Computed values

Task: estimate the r2SCAN result for TaNb2WC4 (No. 166) (R-3m order with 40% unlike pairs).
Answer: density of states within about 0.4 eV of the Fermi level 0.367 states/eV per atom and energy relative to the R3m order with 20% unlike pairs -3.669 meV/atom

Q: What does HISS give for Fe2Te (No. 63)?
A: The net magnetic moment is 1.94 μB/atom.

Task: estimate the WC result for Ag3BiSe4 (No. 7).
Answer: density of states within about 0.4 eV of the Fermi level 0.606 states/eV per atom

Task: estimate the PBEsol+DMFT result for Co2Sn3Pb (No. 42).
Answer: largest lasting moment of a d shell in the paramagnet 0.227 μB, largest instantaneous moment of a d shell 1.412 μB and mass enhancement of the quasiparticles 1.407